Simulation summary

Formula, Symmetry, System, Functional, Remark, Interatomic distance of the most elongated Co-Al neighbor pair at 12.5% strain in tension [angstrom], Interatomic distance of the most elongated Co-Al neighbor pair at 15% strain in tension [angstrom], Interatomic distance of the most elongated Co-Al neighbor pair at 17.5% strain in tension [angstrom], Interatomic distance of the most elongated Co-Al neighbor pair at 20% strain in tension [angstrom], Interatomic distance of the most elongated Co-Al neighbor pair at 22.5% strain in tension [angstrom], Interatomic distance of the most elongated Co-Al neighbor pair at 25% strain in tension [angstrom]
CoAl, Pm-3m, "in tension along [111], other stresses relaxed", DFT (r2SCAN), "run without spin, though a magnetic state lies lower at the highest stress", 2.747, 2.808, 2.869, 2.930, 2.991, 3.052